## monoclinic FeCo2Ni3 [#12], under an applied pressure of 10 GPa
LDA results
magnetic moment per atom: 1.24 μB/atom